Calculated properties

crystal; system; method; remark; CTL (+1/0) relative to the o-Hf0.5Zr0.5O2 VBM [eV]
an O vacancy with added H near the interface of orthorhombic Hf0.5Zr0.5O2(100) on amorphous SiO2; 1.9 Å into the amorphous SiO2 from interface 1; HISS; "one site in one model; one charge is only metastable; the passivant doesn't stay bonded at the defect; the same calculation in HSE06 missed its lab check"; 6.45